Computed values

DFT (LDA) predicts that B4InN3P2 (Cm) has a theoretical band gap of 0.00 eV.
hybrid DFT (HSE06) predicts that PbS (P2_1/m) (at 1.5 GPa) has a theoretical band gap of 1.15 eV. In the lab, PbS (Fm-3m) at ambient pressure shows a band gap of 0.41 eV (direct).
DFT (r2SCAN) predicts that Al3As2CuTe2 (P-4m2) has a theoretical band gap of 1.07 eV.
HISS+SOC gives P3W2 (P-6m2) a theoretical band gap of 0.00 eV.
DSH predicts that CaCdF4 (I4_1/amd) has a theoretical band gap of 9.88 eV.
revM11 gives BN (F-43m) (+3% shear strain between [110] and [001]) a theoretical band gap of 11.28 eV. Measurements on unstrained BN (zincblende, F-43m) find a band gap of 6.4 eV (300 K).
GW (G0W0@HSE06) gives CsGaPH (P3m1) a theoretical band gap of 2.80 eV.
r2SCANh gives CdZn2Se3 (P3m1) (at 1.5 GPa) a theoretical band gap of 1.98 eV.
DFT (r2SCAN) gives NNi3Sn (Pm-3m) a theoretical band gap of 0.00 eV.
WC gives C2In3 (R-3m) a theoretical band gap of 0.00 eV.
DFT-PBEsol gives MoRh2W (Cmmm) a theoretical band gap of 0.00 eV.
DD-RSH-CAM+SOC gives Au3Br6CsK2 (C2/m) a theoretical band gap of 6.63 eV.